DFT results

Within HSE06 hybrid DFT, Au2HgSiS2Se2 (C2) is found to have a formation energy from the elements of -0.30 eV per atom. Mg3Cd2Se5 (R-3m) was studied in SOGGA, where its formation energy from the elements equals -0.90 eV per atom. La2Ga2O2Se3S (Pmc2_1) was studied in r2SCAN meta-GGA, where its formation energy from the elements equals -2.06 eV per atom. Within DFT (PBEsol), Ni2SnPb7 (C2) is found to have a formation energy from the elements of 0.10 eV per atom. Within WC, TiV2N (P4/nmm) (remark: doubtful: it includes the strain energy of another functional's geometry) is found to have a formation energy from the elements of -1.11 eV per atom. Rb2K2SeS (Pmn2_1) was studied in r²SCAN+D3(BJ)-ATM, where its formation energy from the elements equals -1.32 eV per atom. TaNbTi (Imma) was studied in HSE06 hybrid DFT, where its formation energy from the elements equals 0.14 eV per atom. Hf3TaP4 (P3m1) was studied in SevenNet-l3i5 (machine-learned potential), where its formation energy from the elements equals -1.19 eV per atom.